formula & symmetry & method & remark & result \\
\hline
Ti₃TaAl₂N₂ & P3m1, No. 156 & GGA-PBEsol & - & density of states within about 0.4 eV of the Fermi level 0.421 states/eV per atom \\
CdSnBr₆ & P3̄, No. 147 & r²SCAN & doubtful & hole mass (harmonic mean over directions) 3.211 m_e \\
In6GaP7 & R3 & r2SCAN0 & - & computed band gap 2.44 eV \\
YNiMn & Pmma & GGA-PBEsol & - & volume 16.9 Å³/atom \\